Simulation summary

| formula | space group | case | method | remark | result |
|---|---|---|---|---|---|
| Ca1 Cu3 Ge2 O12 Si2 | C2/m | - | LDA | doubtful | electron effective mass m* 5.51 m_0 |
| W5Ge4Si6 | I4mm | Bi substituting for Ge (site 3 of 4), 12.5% Bi | r²SCAN | - | electronic density of states near the Fermi level (within about 0.4 eV) 0.181 states/eV per atom |